Computed values

| compound | system | functional | remark | initial-state O 1s binding energy relative to the average for oxygen in the defect-free film [eV] | O 1s binding energy shift in the initial-state approximation, relative to the same atom without the defect [eV] |
|---|---|---|---|---|---|
| amorphous InGaZnO4 quenched at 270 K/ps | O atom (bonded to 3 In; 3.15 Å from the defect) at an O vacancy (charge 0; the missing O was bonded to 2 In and 1 Ga; nearest metals Ga at 1.1 Å, In at 2.0 Å, In at 3.0 Å, Zn at 3.2 Å and In at 3.6 Å) | r2SCAN | not checked against measurements; a learned potential made the glass; includes a lasting rearrangement of the glass; with the core hole its sign may differ | -0.37 | -0.36 |